DFT results

Ti3MoSi2C6 [C2], -2% biaxial strain in the (001) plane | r²SCAN | calculated bandgap 0.00 eV
Cd5 Mg1 S3 Se3 [P3m1] | GGA-PBEsol | c13 39.16 GPa | c33 87.63 GPa | c44 14.06 GPa | Poisson's ratio (Voigt–Reuss–Hill average) 0.365 | polycrystalline longitudinal sound velocity 3.975 km s⁻¹ | transverse wave speed cT in a polycrystalline solid 1.831 km s⁻¹
ordered SnS0.5Se0.5 [Amm2] | rev-vdW-DF2 | calculated minimum vertical band gap 0.754 eV
In1 Sb1 Te3 [Immm] | GGA-PBE | calculated bandgap 0.00 eV
Hf1 O6 Sr2 Ti1 [I4/m] | r²SCAN (remark: doubtful: it includes the strain energy of another functional's geometry) | formation energy per atom -3.60 eV per atom
B2 C1 S1 [R3m] | GGA-PBEsol (remark: without LO-TO splitting) | top zone-centre optical mode 1030 cm⁻¹
lithium tantalate (LiTaO3) [Cmcm], (100) in-plane biaxial strain of -1% | HSE | calculated minimum vertical band gap 5.391 eV [measured: unstrained LiTaO3 (R3c): smallest direct gap = 4.9 eV (298 K)]
rubidium hexafluoroantimonate (RbSbF6) [R-3] | GW (G₀W₀@PBE) | calculated minimum vertical band gap 9.781 eV
Hf3 Si8 Ta1 Ti4 [Pm] | PET-OMat-S (machine-learned potential) | volume 15.8 Å³ per atom
TaNbO5 [Pmn21], +2% uniaxial strain along [001] | HSE06@PBE | calculated bandgap 4.04 eV
C15 yttrium dialuminide | WC | density of states within about 0.2 eV of the Fermi energy 0.597 states/eV per atom
Co1 Fe1 Lu1 O4 [R3m] | PET-OMat-S (machine-learned potential) | incompressibility 150 GPa
MoS2, sheet | GGA-PBEsol | unit-cell parameter a 3.138 Å | mean nearest-neighbour distance 2.390 Å | vertical distance between the top and bottom atoms 3.116 Å
manganese selenide (MnSe) [P4/nmm], using the FeSe cell parameters | DFT-LDA | density of states within about 0.2 eV of the Fermi energy 0.672 states/eV per atom | Fermi-surface average of vF 2.543 10⁵ m/s | degree of spin polarisation around EF -4.75 % | maximum spin magnetic moment on a single atom 1.258 μB
Cd5Se2Te3 [C2/m] | r²SCAN | unit-cell parameter a 13.24 Å | b-axis lattice constant 5.944 Å | lattice parameter c 9.372 Å | mass density 6.995 g/cm³ | mean nearest-neighbour distance 2.872 Å | angle between the a and c axes of the conventional cell 134.8 degrees
ordered HfS1.75Se0.25 [Pm] | HSEsol | calculated bandgap 1.42 eV